- O migration at Ir(111) (toward the bulk), O areal density 1.7 nm⁻², initial state: most stable surface site, final state: most stable subsurface site no deeper than 2.15 Å: BEEF-vdW + harmonic transition-state theory on rescaled rev-vdW-DF2 geometries and vibrations decimal logarithm of the rate constant k in reciprocal seconds at 200 °C -18.6, decimal logarithm of the rate constant k in reciprocal seconds at 300 °C -13.2, decimal logarithm of the rate constant k in reciprocal seconds at 400 °C -9.3
- reaction dmpd* → CH3C(CH2)CC(CH2)CH3* + H* on Ru(10-11), dmpd: 2,4-dimethylpentadienyl: RPBE//rev-vdW-DF2 (remark: not checked against measurements) ΔE_rxn (species adsorbed separately) -0.42 eV
- MgCp2 adsorbed on fluorinated monoclinic HfO2(001), with 7.6 bridging F per nm², not dissociated, surface concentration 0.95E14 cm-2: r2SCAN+rVV10 (remark: not checked against measurements; partly dissociated, with a bond stretched by over 18%; one of several forms of this termination; the surface is metastable, as it has a lower form) binding energy to the surface (negative if bound) -1.61 eV
- the gas-phase reaction Rh(acac)(C4H6) → Rh(C4H6) + acac, C4H6: butadiene, acac: acetylacetonato: ωB97M-V//PBE0-D3(BJ) (remark: not checked against measurements; unsure, as CCSD(T) disagrees) bond dissociation enthalpy at 298 K 414.2 kJ mol⁻¹, ΔG_rxn at 298 K and 1 bar 348 kJ mol⁻¹, ΔG_rxn at 500 K and 1 bar 301 kJ mol⁻¹, ΔG_rxn at 700 K and 1 bar 255 kJ mol⁻¹
- pristine (100) surface of TiN, bis(cyclopentadienyl)ruthenium adsorbed, 1.16 nm² of surface per supercell: transition-state theory on optB88-vdW//r2SCAN+rVV10 (remark: not checked against measurements) Arrhenius desorption activation energy of the intact molecule at 250 °C 0.64 eV, log10 of the first-order rate constant for molecular desorption in s⁻¹ at 150 °C 8.2, log10 of the first-order rate constant for molecular desorption in s⁻¹ at 250 °C 9.7, log10 of the first-order rate constant for molecular desorption in s⁻¹ at 350 °C 10.7, log10 of the first-order rate constant for molecular desorption in s⁻¹ at 450 °C 11.4
- reduced-density amorphous InGaZnO4 (ρ = 5.24 g cm⁻³), O atom (bonded to 2 In and 2 Zn; 3.77 Å from the defect) at interstitial H (charge -1; as H on metal; nearest metals Ga at 1.6 Å, Zn at 1.8 Å, Ga at 3.0 Å, Zn at 3.2 Å and Ga at 3.3 Å): LAK on r2SCAN geometries (remark: such values missed their lab check; a learned potential made the glass; usually not the lowest form at this charge) C_Q(¹⁷O) 1.95 MHz
- the reaction cyclo[CH(Si)CHCHCHCH]* → (Cp)* + Si* on Si-terminated TaSi2(10-12): RPBE//rev-vdW-DF2 transition-state energy relative to the adsorbed reactant 0.90 eV
- TiO2(101) (anatase, clean surface), ordered monolayer of the carboxylic acid C9H18O2 (R-COOH → RCOO* + H*, R = octyl, H* on a surface anion), 5.17 molecules/nm², 2 per cell: rev-vdW-DF2 number of gauche defects in the chains 0 per cell, average number of molecule–surface bonds 1 per molecule, average adsorbate–substrate bond length d(O–Ti) 1.96 Å
- near-interfacial (V_O + 2 H) defect in the a-Al2O3/bixbyite In2O3(001) heterostructure, at a depth of 0.1 Å in amorphous Al2O3 from interface 1: HSE06 (remark: one site in one model) spin-only total magnetic moment of the supercell, charge state +1 1 μB, largest Hirshfeld-projected spin on any one atom, an H atom, charge state +1 0.32 μB
- freestanding ZrO2 membrane with (-111) faces and 2 cation layers, derived from the monoclinic P21/c polymorph, 4 O removed per 44 Å² of each surface, with 2 F added in place of each: LDA on r2SCAN+rVV10 geometries (remark: not checked against measurements; it may have no barrier to the lower form; only metastable) γ_surf (mean of both faces, relative to the crystal and free HF and H2O at 0 K) -1.1 J m-2, relative energy (references: monoclinic P21/c bulk, free HF and free H2O, 0 K) -793.6 meV per cation, reaction energy relative to the bare film per O replaced by 2 F, consuming HF and releasing H2O (negative if favorable) -1.671 eV, abs. face-to-face vacuum-level offset 0.05 eV
- cubic Al [Fm-3m, no. 225], brittle cleavage along a (111) sheet of Zr solutes occupying Al lattice sites, Zr coverage 3.63 atoms nm⁻² or 1 per 4 primitive 1×1 cells, no net cell charge, cleavage through a 2.30 Å interlayer gap: r²SCAN (remark: not checked against measurements) rigid ΔW_sep per Zr atom (doped minus pure crystal) 0.30 eV, σ_max of the rigid traction–separation curve 14.1 GPa, relative change in cohesive strength (peak traction) vs. the pure crystal 3.9 %
- reaction N2* → 2 N* on Sc/Si-terminated ScSi(010) (axes c < a < b): rev-vdW-DF2 (remark: not checked against measurements) ΔE_rxn (species adsorbed separately) -0.93 eV
- amorphous In-Ga-Zn oxide (In:Ga:Zn = 2:1:2), O atom (neighbours Zn at 2.00 Å (which has 4 O), Zn at 2.03 Å (4 O), In at 2.08 Å (4 O), In at 2.20 Å (5 O); 2.93 Å from the defect) at an O vacancy (charge 0; the missing O was bonded to 2 In and 2 Zn; nearest metals Zn at 1.8 Å, In at 1.9 Å, Zn at 2.2 Å, In at 2.5 Å and In at 2.9 Å), 1 eV broadening, energy scale calibrated to ZnO's measured peak: r2SCAN with half a core hole (remark: not checked against measurements; a learned potential made the glass; it may ionize in a larger cell) oxygen K-edge photoabsorption cross section at peak 1 of 4 1.15 Mb, O K-edge absorption cross section at the 2nd of 4 peaks 1.05 Mb, σ_peak (O K-edge XAS, peak 3 of 4) 0.59 Mb, O K-edge absorption cross section at the 4th of 4 peaks 0.53 Mb
- monoclinic P21/c polymorph of ZrO2 doped with yttrium (12.5% of metal sites, each cation plane normal to the polar phase's b axis filled before the adjacent one is started) and compensated by oxygen vacancies (3.12% of oxygen sites), Zr28Y4O62 supercell, zero stress: LDA min(a_pc, b_pc, c_pc) 5.135 Å, intermediate pseudocubic lattice constant 5.196 Å, length of the longest pseudocubic cell edge 5.255 Å
- cubic Mo [Im-3m, no. 229], foreign Si atom on the (110) crystal face, stepped (5 4 -1) surface without reconstruction, 11.5 Å terraces, steps parallel to [1-11], one first-layer Mo at the terrace center replaced by Si for every 8.1 Å of step: PBEsol perpendicular distance d_⊥ above the bulk-terminated terrace -0.05 Å, shortest silicon-molybdenum distance 2.69 Å
- non-crystalline In2O3, In atom (bonded to 6 O at 2.11 to 2.53 Å), no defects, quench #4: HSE06 on r2SCAN geometries (remark: such values missed their lab check, which had only other elements; a learned potential made the glass) C_Q(¹¹⁵In) 265 MHz